Simulation summary

Formula; Symmetry; Case; Theory; VBM depth below vacuum [eV]
Ba2Sb3; P21/c; (010) surface, ending in Sb over Sb (out of BaSb), Ba (out of BaSb) and Sb, from the bulk band edges; r2SCAN+rVV10; 3.66
Y6FeSi2S14; P3; (10-10) surface, ending in half a plane of Fe over S, S, Y and S, from the bulk band edges; DFT-HSE06; 5.77